Calculated properties

Experiment gives NiS (P63/mmc) a = 3.439, c = 5.348 Å (NiAs type) and a density of 5.5 g/cm³ (NiAs type). With PBEsol, we obtain for hexagonal NiS an a of 3.406 Å, a c of 5.075 Å, a volumetric mass density of 5.912 g/cc and an average nearest-neighbor distance of 2.340 Å.
Calculations on lonsdaleite (C) (ε_biax = +1% in the (0001) plane) with LCBOP (force field) yield a ΔE vs. the undeformed cell of 4.334 meV per atom and a mean in-plane normal stress in the tension-positive convention of 11.96 GPa.
Calculations on Ba2PbAs2 (Cmc21) with LDA yield a ΔHf of -0.96 eV atom⁻¹.
Calculations on Zn₃SSeTe (P3m1, trigonal) with PW91 yield a C13 of 33.75 GPa, a C33 of 102.3 GPa, a C44 of 18.76 GPa, a VRH Poisson's ratio of 0.318, a speed of sound (longitudinal, polycrystalline) of 4.204 km s⁻¹ and a transverse wave speed cT in a polycrystalline solid of 2.171 km s⁻¹.